Q: What does DFT (PBEsol) give for K2LiI2Br in Immm?
A: The conduction-band effective mass is 0.33 m_0.

Task: estimate the WC result for K2RbSc3Se6 in Cm (remark: doubtful).
Answer: conduction-band effective mass 0.80 m_0

Task: estimate the DFT (PBEsol) result for RbTlSb2S4 in C2.
Answer: conduction-band effective mass 0.64 m_0

Task: estimate the HISS result for Hf2Ti2Se3S5 in P1.
Answer: conduction-band effective mass 0.59 m_0

Q: What does DFT (LDA) give for PbHgSSe in P3m1?
A: The conduction-band effective mass is 0.17 m_0.

Task: estimate the DFT (r2SCAN) result for RbNaLi2Se2 in P4mm.
Answer: conduction-band effective mass 0.31 m_0

Q: What does DFT (PBEsol) give for BeMn3Se4 in Cm?
A: The conduction-band effective mass is 2.12 m_0.

Q: What does mBJ give for Cd2Zn2S3Se in Amm2?
A: The conduction-band effective mass is 0.24 m_0.

Task: estimate the PBEsol+U result for BeZn2CdSe4 in P-42m.
Answer: conduction-band effective mass 0.13 m_0

Task: estimate the DFT (PBEsol) result for SrTiBr6 in R-3m.
Answer: conduction-band effective mass 2.46 m_0

Task: estimate the DFT (r2SCAN) result for AuPbCl3 in Pm.
Answer: conduction-band effective mass 1.24 m_0

Q: What does DFT (r2SCAN) give for Sn2Pb2STe2Se in Pm?
A: The conduction-band effective mass is 0.22 m_0.